Within r²SCAN, La2MgIrO6 in P21/c is found to have a ρ of 7.88 g/cm3, a decomposition energy ΔEd (compound minus competing phases) of -17 meV per atom and a cohesive energy of the solid of 6.15 eV/atom.
Pt3Pd4Ni2 in I4mm, #107 was studied in r²SCAN, where its highest magnetic moment on any atom equals 1.12 μ_B, its saturation magnetization equals 0.41 T, its absolute value of the spin polarization at EF equals 48 % and its min(E_non-FM) − EFM equals 8 meV per magnetic atom.
A (11-23)-oriented surface of Ga7Ag6O14 in R-3, #148 was studied in r²SCAN, where its E_vac − EF equals 6.1 eV.
Within r²SCAN, TaHo3O7 in P1, #1 is found to have an atomic volume of 13 Å^3/atom.
Within r2SCAN+rVV10, a (110)-oriented surface of Sb2TeSe5 in Cmcm, #63 is found to have an ionization potential (IP) of 5.2 eV.
Within HSE06 with spin-orbit coupling where it matters, over all directions, PoTeO4 in P21/c, #14 (carriers: electrons) is found to have an electron effective mass of 1.07 m_0.
GaInAs2 in I-42d, #122 was studied in HSE, where its atomic volume equals 26 Å^3/atom.
Within r2SCAN+rVV10, EuHg4P12Te in P-6 is found to have a bulk modulus of 37 GPa.
A (001)-oriented surface of Cu4Ag30Te3I32 in P2, #3 (slab: large) was studied in r²SCAN, where its adsorption energy E_ads of H at the r2SCAN level equals 0.73 eV, its ΔE_CO* (r2SCAN) equals -0.77 eV and its r2SCAN adsorption energy of H relative to that of CO equals 1.50 eV.
ZnB12H12 in C2/c, #15 was studied in r²SCAN, where its formation energy equals -0.2 eV/atom.
Ba5Bi6TeCl30 in C2 was studied in HSEsol, where its formation energy equals -1.6 eV/atom.
Within r²SCAN, NiRu15Si16 in Fm-3m is found to have an atomic volume of 12 Å^3/atom.
RhLaGe3 in Pm-3n, #223 was studied in r²SCAN, where its atomic volume equals 19 Å^3/atom.
Within r²SCAN, Ta6Li5Se12 in P-31m, #162 is found to have an atomic volume of 19 Å^3/atom.
Within r2SCAN+rVV10, PtK2Te2 in Immm, #71 is found to have a ρ of 5.52 g/cm3, a decomposition energy ΔEd (compound minus competing phases) of -48 meV per atom and a cohesive energy of the solid of 3.51 eV/atom.
Within r²SCAN, InNiO3 in R3, #146 is found to have an atomic volume of 11 Å^3/atom.